Compound	Symmetry	System	Theory	Surface energy γ [J m-2]
K2NiF4-type TiSr2O4	-	(001) slab, 12.5 Å film	SevenNet-l3i5 (machine-learned potential)	0.65
Al2Cu3Pd4	P-3m1, No. 164	(11-20) slab, 8.4 Å film	DFT-r2SCAN	1.62